Simulation summary

ωB97X-D3(BJ) gives gaseous SiH(CF3)⁺ (doublet, cation of: hydrido(trifluoromethyl)silicon) a ZPE of 0.558 eV, a lowest harmonic frequency of 80 1/cm and a largest harmonic wavenumber of 2212 1/cm.